Compound, Space group, Theory, Remark, Density of states within about 0.4 eV of the Fermi level [states/eV per atom]
Zr₃TiPt₄Si₄, No. 6, PBEsol, "doubtful: the average over energy may be far from the value at the Fermi level itself, and can even change the other way", 0.333